Simulation summary

According to rev-vdW-DF2, MoO2(acac) adsorbed on Mo(110) (acac: acetylacetonate) has a longest C–O bond in the adsorbed species of 1.40 Å and a C–H bond length in the adsorbate of 1.15 Å. At the rev-vdW-DF2 level, surface-bound Mo(NH)(CO)3 on (001)-oriented, Mo/N-terminated beta-phase Mo2N shows a longest C–O bond in the adsorbed species of 1.36 Å, a Mo–N bond length in the adsorbate of 2.17 Å and a N–H bond length in the adsorbate of 1.03 Å. According to rev-vdW-DF2, Ti(CH3CH(CH3)O)(CH3C(CH3)O) adsorbed on N/Ti-terminated TiN(100) has a longest C–O bond in the adsorbed species of 1.44 Å and a Ti–C bond length in the adsorbate of 2.40 Å. According to rev-vdW-DF2, Co(CH2CHCH2)(CO)2 on Co/Si-terminated CoSi(100) in the presence of preadsorbed CO (3.8 × 10¹⁴ cm⁻²) (1.56 nm² cell) (remark: an adsorbed state may be short-lived) has a longest C–O bond in the adsorbed species of 1.18 Å. According to rev-vdW-DF2, Al(acac)Cl adsorbed on Al/Rh-terminated RhAl(110) (acac: acetylacetonate) has a longest C–O bond in the adsorbed species of 1.45 Å and an Al–Cl bond length in the adsorbate of 2.12 Å. At the rev-vdW-DF2 level, Ru(dmbd)(CO)3 adsorbed on Ru(0001) precovered with 1.3 dmbd per nm² (1.59 nm² cell, dmbd: 2,3-dimethylbutadiene) (remark: a ligand is bound by another atom than usual) shows a longest C–O bond in the adsorbed species of 1.25 Å. According to rev-vdW-DF2, Co(acac) adsorbed on Al/Co-terminated CoAl(110) (acac: acetylacetonate) (remark: the program warned about an electronic state) has a longest C–O bond in the adsorbed species of 1.39 Å and a Co–O bond length in the adsorbate of 1.88 Å. According to rev-vdW-DF2, Ti(CH3CH(CH2)O)(CH3CH(CH3)O) adsorbed on Si/Ti-terminated C54-TiSi2(131) (axes a < b < c) has a longest C–O bond in the adsorbed species of 1.46 Å. At the rev-vdW-DF2 level, Sc(acac)2 adsorbed on Sc/Si-terminated ScSi(010) (axes c < a < b) (acac: acetylacetonate) (remark: the program warned about an electronic state) shows a longest C–O bond in the adsorbed species of 1.43 Å and a longest Sc–C bond in the adsorbed species of 2.40 Å. At the rev-vdW-DF2 level, Ir(acac)(CO) adsorbed on Si-terminated IrSi(011) (axes b < a < c) (acac: acetylacetonate) shows a longest C–O bond in the adsorbed species of 1.44 Å and a longest Ir–C bond in the adsorbed species of 2.25 Å. At the rev-vdW-DF2 level, Rh(C2H5)(CO)2 adsorbed on the Rh(111) surface shows a longest C–O bond in the adsorbed species of 1.23 Å and a Rh–O bond length in the adsorbate of 2.29 Å.